Computed values

a free-standing (111) film of 6 cation layers cut from polar orthorhombic (Pca21) Hf0.5Zr0.5O2, polar axis c, Hf and Zr in alternate planes, with 1 × (OH⁻ added on the positive face and H⁺ added on the negative face), doped with 1 La for Hf and 1 interstitial H per 45 Å² cell, dopants in the middle layers / LDA on r2SCAN+rVV10 geometries (remark: not checked against measurements; sensitive to the arrangement of H; its sign can depend on which middle layer the dopants took) / vacuum-level step change ΔΔE_vac (doped minus undoped, positive minus negative side of the polarisation) -0.18 eV
In-Zn-O in the amorphous phase (In:Zn at. ratio 1:5), Zn atom (bonded to 5 O; 2.72 Å from the defect) at interstitial H (charge -1; as H on metal; nearest metals Zn at 1.7 Å, In at 1.9 Å, Zn at 2.7 Å, Zn at 2.8 Å and Zn at 3.0 Å) / HSE06 on r2SCAN geometries (remark: such values missed their lab check; a learned potential made the glass; usually not the lowest form at this charge; includes a lasting rearrangement of the glass) / ⁶⁷Zn C_Q 16.0 MHz
initially bare Ir(100), after adsorbing 10.2 S per nm², 1.18 nm² cell / r2SCAN+rVV10 (remark: this method missed its lab check on level shifts) / work function 5.25 eV / ΔΦ relative to the unmodified surface -0.48 eV
GaP (F-43m), Ni on Ga's site at the P core of the perfect 60° dislocation, Burgers vector 1/2⟨110⟩, line along ⟨110⟩, glide plane (111), core structure: glide set, with a 5/7 ring and a single period, one defect per 15.4 Å of line / HSE06 on r2SCAN geometries (remark: not checked against measurements) / most stable charge state at the dislocation core with the Fermi level at mid-gap 1 e / stable q (bulk site, E$_F$ − E$_V$ = E$_g$/2) -1 e / bulk defect level (0/-1) above E$_v$ 0.38 eV / bulk defect level (-1/-2) above E$_v$ 1.64 eV
Sn in place of one Ti atom 0.2 Å below the TiN(100) surface, Sn relaxes off the site / rev-vdW-DF2 / vertical offset of Sn above the highest atoms of the clean substrate 1.01 Å / shift of Sn from its lattice site 1.18 Å / d$_{min}$(Sn–N) 2.39 Å / atoms-in-molecules (AIM) charge of tin 1.10 e / largest host-lattice atomic displacement u$_{max}$ 0.09 Å
CoSi$_2$(111) without adsorbates, its outer trilayer consisting of one Co plane between two Si planes, C atom (in CH3In; bonded to 3 H and In) of reacted InMe3 (split into CH3In (on Co and Si), CH3 (on Co and Si) and CH3 (on Si)), at a coverage of 0.91/nm² / PBEsol ΔSCF on r2SCAN+rVV10 geometries (remark: not checked against measurements; other products may be lower) / ΔBE(C 1s) vs. C bonded to 3 H and In in InMe3(g) (adsorbate-free surface work function added) -0.55 eV
TS4 of Si-O bond breaking in Si(OSiH$_3$)F$_2$-OSiH$_3$ (SiO$_2$ cluster model) by F⁻ anion in water, 6 further explicit waters, etchant at 1 mol/L, associative path; at this point: H transfer / ωB97M-V/SMD//B3LYP-D4 / Si–O(leaving group) Wiberg bond index 0.43 / IAO charge on the central Si atom 1.91 e / charge of the departing O atom in the intrinsic atomic orbital basis -0.90 e
4H-carborundum, chlorine-titanium pair (Cl$_{\mathrm{C}}$–Ti$_{\mathrm{Si}}$), 4H polytype, charge 0, spin 1/2, on the quasi-cubic site of C and the quasi-cubic site of Si, about Cs symmetry, nucleus: Si with 4 C at 1.83 to 1.90 Å, 3.23 Å from the atom with the most spin, mean of 2 alike / DD-PBE0 on HSE06 geometries (remark: the ground state is unsure) / atomic spin population (Voronoi partitioning) 0.006 electrons
the reaction HCOOH* → CHOH* + O* on Ru(0001) precovered with 1.3 cod per nm², 1.59 nm² cell, cod: 1,5-cyclooctadiene / RPBE//rev-vdW-DF2 (remark: not checked against measurements; an adsorbed state may be short-lived) / reaction energy with each species adsorbed separately -0.06 eV
zircon-type hafnium orthosilicate, fluorine-vacancy pair (F$_{\mathrm{O}}$–Va$_{\mathrm{Hf}}$), charge 0, spin 1/2, about C1 symmetry, nucleus: O with 1 Si at 1.63 Å and 2 Hf at 2.11 to 2.28 Å, 2.82 Å from the atom with the most spin / DD-PBE0 on HSE06 geometries (remark: this charge is never the stable one) / isotropic ¹⁷O HFCC -4.45 MHz / uniaxial hyperfine constant b of the oxygen-17 nucleus (A∥ = a + 2b) -3.98 MHz / ¹⁷O quadrupole coupling constant 3.06 MHz / atomic spin population (Voronoi partitioning) 0.020 electrons
amorphous indium gallium zinc oxide with an atomic ratio of In:Ga:Zn = 1:2:1, Ga atom (bonded to 4 O at 1.81 to 1.89 Å), defect-free, melt-quenched sample 7 / LAK on r2SCAN geometries (remark: such values missed their lab check; a learned potential made the glass) / ⁷¹Ga quadrupolar coupling constant C_Q 19.5 MHz
tantalum metal (Im$\bar{3}$m, no. 229), B–vacancy complex / r2SCAN+rVV10 on rescaled r2SCAN geometries (remark: not checked against measurements) / log10 of the vacancy concentration per host atom required to trap 50% of the B at 100 °C -19.3 / log10 of the vacancy concentration per host atom required to trap 50% of the B at 400 °C -11.4 / log10 of the vacancy concentration per host atom required to trap 50% of the B at 800 °C -7.7
quartz (silicon dioxide) (P3$_2$21, no. 154), phosphorus-phosphorus pair (P$_{\mathrm{Si}}$–P$_{\mathrm{Si}}$), spin state with total moment 1 μB for defect charge +1 and 0 μB for defect charge 0 / DFT (r2SCAN) (remark: one charge is never the lowest (negative U); this method missed its lab check) / (0/1+) level relative to the valence band maximum 2.87 eV / (0/1+) level's depth below the conduction band minimum 3.74 eV
2H-MoSe2 (P63/mmc) with Cl on 1.56% of the Se sites (5.0×10²⁰ cm⁻³), bulk layered crystal, periodic array of neutral dopants, at the undoped r2SCAN+rVV10 lattice, site symmetry 3m, no spin-orbit coupling / LAK on r2SCAN+rVV10 geometries (remark: not checked against measurements; another form is close in energy, and other methods may prefer it) / energy of the conduction valley at 0.25 of the way from K to H relative to the band edge in the undoped host 0.172 eV / change in the conduction valley energy at 0.25 of the K→H path relative to the band edge due to doping 0.070 eV / undoped-host depth of the valence-band extremum at K below the valence-band edge 0.315 eV / doped-minus-undoped depth of the valence valley at K below the valence band edge -0.007 eV
amorphous In-Zn oxide (In:Zn = 5:1), O atom (bonded to 4 In; 3.51 Å from the defect) at interstitial H (charge -1; as H on metal; nearest metals In at 1.9 Å, In at 1.9 Å, In at 3.2 Å, In at 3.2 Å and In at 3.5 Å) / DFT (r2SCAN) (remark: such values missed their lab check; a learned potential made the glass; usually not the lowest form at this charge; includes a lasting rearrangement of the glass; the sign means little, as η is near 1) / ¹⁷O quadrupole coupling C_Q (eQV_zz/h) 2.48 MHz / η$_Q$ 0.96
VN(001)/P4mm-PbTiO$_3$(001)/VN(001) capacitor under short-circuit boundary conditions, 16 cation planes thick, ending in TiO2 below and PbO above, rock-salt VN strained to fit the film, abrupt single-domain model, polarized away from the top interface, at the interface that the polarization points toward / r2SCAN+rVV10 (remark: not checked against measurements; the electrode is strained by up to 5.3%) / surface density of contacts between the film's O and the electrode's V 13.3 per nm² / minimum distance between O in the film and V in the electrode 2.07 Å / average contact length d$_{avg}$ from oxygen in the film to vanadium in the electrode 2.07 Å / surface density of contacts between the film's Ti and the electrode's N 6.6 per nm² / minimum distance between Ti in the film and N in the electrode 2.13 Å / average contact length d$_{avg}$ from titanium in the film to nitrogen in the electrode 2.13 Å
Ga-Zn-O in the amorphous phase (Ga:Zn at. ratio 1:1), Zn atom (bonded to 4 O; 3.90 Å from the defect) at an O vacancy (charge +2; the missing O was bonded to 2 Ga and 1 Zn; nearest metals Ga at 2.0 Å, Ga at 2.1 Å, Zn at 2.1 Å, Ga at 2.2 Å and Ga at 3.2 Å) / DFT (r2SCAN) (remark: not checked against measurements; a learned potential made the glass; includes a lasting rearrangement of the glass; without the cell's charged background, about 0.2 eV higher per unit of positive charge; with the core hole its sign may differ) / initial-state Zn 1s core-level shift (CLS) from the mean Zn binding energy in the defect-free film -0.45 eV / initial-state Zn 1s core-level binding energy shift relative to the same atom in the defect-free structure -0.30 eV
sapphire (aluminium oxide), silicon-zinc pair (Si$_{\mathrm{Al}}$–Zn$_{\mathrm{Al}}$), charge -1, spin 1/2, about C1 symmetry, nucleus: Si with 3 O at 1.68 to 1.74 Å, part of the defect and with the most spin / PBEsol on HSE06 geometries (remark: this charge is never the stable one) / atomic spin population (Voronoi partitioning) 0.451 electrons
In-Ga-O in the amorphous phase (In:Ga at. ratio 3:1), In atom (bonded to 5 O at 2.05 to 2.14 Å), defect-free, melt-quenched sample 8 / r2SCAN with semicore states (remark: such values missed their lab check, which had only other elements; a learned potential made the glass) / ¹¹⁵In NQCC (C_Q) -125 MHz
an adlayer of Me-amd on Al/Ru-terminated RuAl(110), 1.01 nm² cell, Me-amd: N,N'-dimethylacetamidinate / rev-vdW-DF2 (remark: not checked against measurements) / E$_f$/adsorbate (mean) at 1.0 per nm², gas references CH$_4$, NH$_3$ and H$_2$ 2.80 eV / E$_f$/adsorbate (mean) at 2.0 per nm², gas references CH$_4$, NH$_3$ and H$_2$ 2.75 eV / E$_f$/adsorbate (mean) at 3.0 per nm², gas references CH$_4$, NH$_3$ and H$_2$ 2.93 eV / E$_f$/adsorbate (mean) at 3.9 per nm², gas references CH$_4$, NH$_3$ and H$_2$ 3.19 eV
Si$_{36}$O$_{75}$H$_6$ model of amorphous SiO$_2$ with a 1:6 OH-to-Si ratio, one NO molecule, one amorphous cell, at the diffusion path's bottleneck, nearest atom 1.18 Å from its center in the gas-free matrix, minimum penetrant–matrix distance O–H 2.03 Å / transition-state theory on r2SCAN+rVV10 (remark: not checked against measurements; the glass is a bond-switching model; the search can miss sites where the gas takes an electron or reacts; what the saddle joins is unconfirmed; the top is approximate, as no saddle converged; uncertain by an order of magnitude or more; a real film may be far more permeable) / log10 permeability coefficient (mol m⁻¹ s⁻¹ Pa⁻¹) for that cell at 25 °C, dilute gas -24.0 / log10 permeability coefficient (mol m⁻¹ s⁻¹ Pa⁻¹) for that cell at 200 °C, dilute gas -20.8 / log10 permeability coefficient (mol m⁻¹ s⁻¹ Pa⁻¹) for that cell at 400 °C, dilute gas -19.0
one adsorbed Cu atom on a (111)-oriented Pt substrate compressed by 1.5% along both in-plane directions / r2SCAN+rVV10 (remark: this method missed its lab check on metal adatoms; the program warned about an electronic state) / energy change on adsorbing an isolated atom on the surface (negative if bound) -3.657 eV
Si on C's site near the interface of nitrided SiO2 on the polar faces of 4H-SiC, 0.4 Å into the 4H-SiC from interface 2, the C face, (000-1), of 4H-SiC against nitrided SiO2, at a site bonded to 1 O + 3 Si / TASK (remark: one site in one model; a charge may be bound only by the small cell; the same calculation in HSE06 missed its lab check) / effective U for charge state 0 3.56 eV / effective U for charge state -1 0.20 eV
amorphous In-Ga-Zn oxide (In:Ga:Zn = 3:2:1), Ga atom (bonded to 5 O at 1.86 to 2.05 Å), defect-free, quenched sample 7 / r2SCAN with semicore states (remark: such values missed their lab check; a learned potential made the glass; the sign means little, as η is near 1) / ⁷¹Ga quadrupolar coupling constant C_Q -14.5 MHz
hafnium metal (P6$_3$/mmc, no. 194), Pd$_{\mathrm{i}}$ migration / DFT (r2SCAN) (remark: not checked against measurements) / transition-state solution energy of Pd, highest saddle, vs. elemental bulk Pd 1.80 eV
diamond-cubic germanium, indium-lithium pair (In$_{\mathrm{Ge}}$–Li$_{\mathrm{i}}$), at the measured lattice, charge 0, atom: In with 4 Ge at 2.51 to 2.60 Å and 1 Li at 2.59 Å, part of the defect / PBEsol ΔSCF on r2SCAN geometries (remark: such values missed their lab check, which had only other elements; one k-point can split like atoms by about 0.3 eV) / In 3d binding energy minus that of indium substituting for germanium in charge state -1 0.39 eV
the aqueous cleavage of the Si-O bond of SiF3-OAl(OH)3⁻ (a cluster model of a silicate of Al) by H3PO4, 3 further explicit waters, etchant at 1 mol/L, associative path / LC-ωPBE-D3(BJ)/SMD//B3LYP-D4 (remark: this method missed its lab check; includes the metal's uptake of water; the metal may hold too few waters; forms with a further bridge, which can be much lower, were left out) / ΔG(TS4) vs. separated reactants (H transfer, 25 °C) -8.5 kJ/mol / Gibbs free energy of the fourth intermediate (adduct) relative to the separated reactants at 25 °C -8.3 kJ/mol / Gibbs free energy at 25 °C of the fifth transition structure (breaking Si–O bond) referenced to the infinitely separated reactants 26.6 kJ/mol / ΔG of the product complex vs. separated reactants (25 °C) -5.6 kJ/mol
Ba5Zr4O13 (Ccce) / DD-PBE0 on r2SCAN+rVV10 geometries (remark: its symmetry isn't settled) / computed band gap 5.09 eV
iridium monosilicide (Pnma, no. 62), fluorine in an interstitial position, F kicks out one Si and occupies its site, HF and H$_2$ partial pressures of 1 bar each, neglecting compound formation / r2SCAN+rVV10 on rescaled r2SCAN geometries (remark: not checked against measurements) / log₁₀ c$_{eq}$ (dissolved F atoms per host atom, T = 100 °C) -48.4 / log₁₀ c$_{eq}$ (dissolved F atoms per host atom, T = 400 °C) -28.9 / log₁₀ c$_{eq}$ (dissolved F atoms per host atom, T = 800 °C) -19.8
Br at the Σ9 (114)[1-10] symmetric tilt grain boundary in bcc Mo, substituting for Mo 1.7 Å from the boundary plane, one solute atom per 0.84 nm² / DFT (r2SCAN) (remark: this method missed its lab check) / segregation energy ΔE$_{seg}$ from a bulk Mo substitutional site (negative if bound) -1.66 eV
Si-Ce co-doped Pbcn HfO$_2$ (6.25 cat.% Si, 6.25 cat.% Ce), fully relaxed, single Hf$_{28}$Si$_2$Ce$_2$O$_{64}$ SQS / HSE06 on r2SCAN+rVV10 geometries (remark: not checked against measurements) / computed band gap (counting any defect levels) 3.86 eV
parallel bilayer of GaSe-type InS on ZrSe2 in AbC CaaC stacking, stacking order: bottom → top, anions: uppercase, in-plane lattices: strained to match / optB86b-vdW (remark: not checked against measurements; sensitive to the choice of valence shells) / energy relative to AbC AbbA stacking 86.81 meV per unit cell / perpendicular distance between facing atomic planes of neighbouring layers 3.603 Å